Calculated properties

formula, space group, case, method, remark, result
BaPdInSn₂(100) surface, I4mm, film 9.7 angstroms in thickness, r2SCAN+SOC, doubtful: it includes the strain energy of another functional's geometry, surface energy per unit area 0.67 J/m2
Ba₈RhPt₃, R3̄m, "neutral O interstitial defect, calculated in a cell of 24 atoms", MS0, -, D(E) averaged from about 0.4 eV below to about 0.4 eV above E_F 0.574 states/eV per atom
Sc₂RuSn, P4/mmm, -, r2SCAN+SOC, doubtful, D(E) averaged from about 0.2 eV below to about 0.2 eV above E_F 0.298 states/eV per atom
Dion–Jacobson phase CsSr₂Nb₃O₁₀, -, "Mo atom occupying a Nb lattice site (6-fold site), site fraction 1/6", r2SCAN+D3(BJ)-ATM, -, substitutional energy 2.78 eV
Ga6N3P2As, Pm, "Cd substituting for Ga (site 4 of 6), 1 in 12", PET-OMat-S (machine-learned potential), -, substitutional energy 1.67 eV
RhCo₄Ga₅, P4/mmm, -, r2SCAN, -, magnetic moment per atom 0.21 μ_B/atom
samarium oxyfluoride(010) surface, Pnma, film 3.7 angstroms in thickness, PBEsol, -, surface energy per unit area 0.62 J/m2
ZrNi₄P₂, P4₂/mnm, "neutral Ni vacancy defect, 28-site supercell, all Δμ = 0 relative to the elemental phases", BEEF-vdW, doubtful: it includes the strain energy of another functional's geometry, formation energy E_f 1.00 eV
K2LaRuO6, Fm-3m, "Ba substituting for K, 1 in 6", r2SCAN, -, lattice parameter a 8.497 Å; ⟨d⟩ from the doped site to its 12 NNs 2.971 Å; change in average atomic volume 0.325 %
tetragonal triuranium silicide(101) surface, -, film 4.8 angstroms in thickness, LDA, -, D(E) averaged from about 0.2 eV below to about 0.2 eV above E_F 2.956 states/eV per atom
Li₂H₄O₂BrI, Pmm2, "neutral H vacancy defect (site 1 of 2), calculated in a cell of 40 atoms", LAK, -, net μ_spin per cell 1 μB; largest local magnetic moment (spin contribution) 0.386 μB
ordered Cd₀.₆Zn₀.₄Te(010) surface, Cm, film 8.9 angstroms in thickness, r2SCAN+rVV10, -, ionization energy 5.54 eV
HfTaV₂S₈, P2/m, "nanosheet, layer count 2", r2SCAN+D3(BJ), -, energy of cleavage 0.43 J/m2
La₂PdAgSb₄, P4̄m2, "Cd atom occupying a Pd lattice site, site fraction 1/4", r2SCAN, -, lattice parameter a 4.425 Å; c 10.82 Å; ⟨d⟩ from the doped site to its 4 NNs 2.906 Å; change in average atomic volume 1.014 %
BaTa₂As₂O₁₁, R3̄m, -, LDA, doubtful: it includes the strain energy of another functional's geometry, formation energy -2.55 eV/atom
Co₂FeSi, Fm3̄m, "In atom occupying a Fe lattice site, site fraction 1/8", r2SCAN, -, lattice parameter a 5.636 Å; ⟨d⟩ from the doped site to its 8 NNs 2.525 Å; change in average atomic volume 1.950 %
strontium digermanide(112̄0) surface, R3̄m, film 6.2 angstroms in thickness, r2SCAN, -, mean nearest-neighbor separation 2.695 Å; film thickness (nucleus to nucleus) 4.530 Å; separation of the closest pair of atoms 2.469 Å
RuNiSi, -, "thin (001)-oriented layer, thickness ≈ 10 Å, indices referred to the ordered cell, Ir substituted for the outermost Ni", mBEEF, -, D(E) averaged from about 0.2 eV below to about 0.2 eV above E_F 0.832 states/eV per atom
RhPtPd4, -, "(001) film, about 13 Å thick (on the ordered crystal's own axes), with Cu for the outermost Pd", PBEsol, -, magnetic moment per atom 0.23 μ_B/atom
Y3AgZn2, P4/mmm, "(110) surface, 10.0 Å film", r2SCAN+D3(BJ), -, work function 3.48 eV
NbS2F2, P-1, -, PET-MAD-S 1.6+D3(BJ) (machine-learned potential), -, formation energy -2.11 eV/atom
ordered GaSe₀.₇₅S₀.₂₅, Pmc2₁, "Br atom occupying a Se lattice site (site 3 of 3), site fraction 1/12", r2SCAN+rVV10, -, substitutional energy 1.13 eV
Ca4N2ClI, R-3m, "(11-20) surface, 3.7 Å film", HSE06, -, mean nearest-neighbor separation 2.424 Å; film thickness (nucleus to nucleus) 3.173 Å; separation of the closest pair of atoms 2.207 Å
wurtzite-stannite MgCu₂SiS₄, -, "Pt atom occupying a Cu lattice site, 12.5% Pt-doped", optB88-vdW, -, net μ_spin per cell 0.998 μB; largest local magnetic moment (spin contribution) 0.362 μB